| Formula | Space group | Case | expt. | Theory | Remark | Calculated band gap [eV] |
|---|---|---|---|---|---|---|
| RbCl | R3m | - | RbCl (Fm-3m): band gap 8.3 eV | DD-RSH-CAM | - | 8.51 |
| RbKCaH4 | I4mm | - | - | HSE06 | - | 4.49 |
| VSnS2Se2 | P-3m1 | +2% biaxial strain in the (0001) plane | - | HSE06+D3(BJ) | doubtful | 0.51 |
| Y2CuZnAs2O2 | P-4m2 | +1.6% biaxial strain in the (110) plane | - | PBEsol | - | 0.00 |
| Ag2Ga2S3Te | C2 | -1.5% biaxial strain in the (001) plane | - | PBEsol+D3(BJ) | - | 0.83 |
| Ta2CoRu5 | I4/mmm | at 6 GPa | - | OFR2 | - | 0.00 |
| BaSr2ZrAl2O9 | P-3m1 | +1% biaxial strain in the (0001) plane | - | HSE12+SOC | - | 0.00 |
| MoIr2CuAl4 | P4mm | - | - | PBEsol+SOC | - | 0.00 |
| Na2SrSnTe4 | I-42m | - | - | HSE12s | - | 1.16 |
| NbTiGeSi3 | C2 | on the lattice of HfTiGeSi3 | - | HSE06 | - | 0.00 |
| Hf4Nb4ZnIn | Cmmm | - | - | HSE12s | - | 0.00 |
| NaMgBN2 | I-4m2 | -1.5% uniaxial strain along [001] | - | ωB97X | - | 7.32 |